Sr6GaN5 in P63/mcm, (10-11) surface, ending in GaN over Sr and, on the other side, ending in Sr over N, Sr and SrN by DFT (r2SCAN) -> surface energy γ̄ (mean of top and bottom surfaces) 0.94 J/m^2, position of filled surface states above the valence band edge 0.19 eV, azimuthally averaged mean surface stress (tensile > 0) 0.0 N/m
SrIrGe₃(001) slab in I4mm, terminated by Sr over Ge and, on the other side, terminated by Ir over 2 Ge by DFT (r2SCAN) -> surface energy γ̄ (mean of top and bottom surfaces) 1.36 J/m^2, azimuthally averaged mean surface stress (tensile > 0) 0.9 N/m
BeCdGe2As4 in I-4, (101) surface, ending in half a plane of Cd over As by DFT (r2SCAN) -> surface energy γ̄ (mean of top and bottom surfaces) 0.80 J/m^2, azimuthally averaged mean surface stress (tensile > 0) 0.7 N/m
Sr2Au2Bi in Cmmm, (010) surface, ending in Bi over Sr and, on the other side, ending in Sr over Au by r2SCAN+rVV10 -> surface energy γ̄ (mean of top and bottom surfaces) 0.90 J/m^2, azimuthally averaged mean surface stress (tensile > 0) 0.4 N/m
BaZnSn2 in Cmcm, (010) surface, ending in Zn over 2 Sn and, on the other side, ending in Ba over Sn by DFT (r2SCAN) -> surface energy γ̄ (mean of top and bottom surfaces) 0.71 J/m^2, azimuthally averaged mean surface stress (tensile > 0) 0.0 N/m
Cr5Al8 in R3m, (02-21) surface, ending in Al over 2 Cr and, on the other side, ending in Cr over CrAl2 by DFT (r2SCAN) -> surface energy γ̄ (mean of top and bottom surfaces) 1.62 J/m^2, azimuthally averaged mean surface stress (tensile > 0) 0.9 N/m
ScIr₃Si₇(11-23) slab in R-3c, terminated by Sc over Si and, on the other side, terminated by Si over Si and 2 Si by DFT (r2SCAN) -> surface energy γ̄ (mean of top and bottom surfaces) 1.55 J/m^2, azimuthally averaged mean surface stress (tensile > 0) 2.4 N/m
ScZr₉O₂₀(012) slab in P1, terminated by Zr₅O₁₀ over ScZr₄O₁₀ and, on the other side, terminated by ScZr₄O₁₀ over Zr₅O₁₀ by DFT (r2SCAN) -> surface energy γ̄ (mean of top and bottom surfaces) 1.40 J/m^2, azimuthally averaged mean surface stress (tensile > 0) 3.3 N/m
Co3Sn2S2 in R-3m, (0001) surface, ending in Sn over S and, on the other side, ending in S over Co3Sn by DFT (r2SCAN) -> surface energy γ̄ (mean of top and bottom surfaces) 0.70 J/m^2, azimuthally averaged mean surface stress (tensile > 0) 1.6 N/m
BaCa₆O(PO₄)₄(01-12) slab in R-3m, terminated by BaO over 2 O and, on the other side, terminated by 2 O over Ca by DFT (r2SCAN) -> surface energy γ̄ (mean of top and bottom surfaces) 0.89 J/m^2, position of filled surface states above the valence band edge 0.84 eV, offset of the empty surface band minimum below the bulk CBM 1.06 eV, azimuthally averaged mean surface stress (tensile > 0) -0.3 N/m
Pd₂₅Ge₉(10-10) slab in P-3, terminated by 2 Pd over Pd₃Ge₃ and, on the other side, terminated by Pd over Pd and Pd by DFT (r2SCAN) -> surface energy γ̄ (mean of top and bottom surfaces) 1.41 J/m^2, azimuthally averaged mean surface stress (tensile > 0) 2.2 N/m
CsAuCl4 in C2/c, (001) surface, ending in half a plane of Cs over Cl by r2SCAN+rVV10 -> surface energy γ̄ (mean of top and bottom surfaces) 0.22 J/m^2, azimuthally averaged mean surface stress (tensile > 0) 0.1 N/m